Computed values

- ZrSn₂PtSe₈, two-dimensional structure, +2.25% biaxial strain in its plane: DFT-PBE calculated band gap 0.34 eV
- C15 Au₂Na, -0.75% uniaxial strain along [110]: DFT-PBE calculated band gap 0.00 eV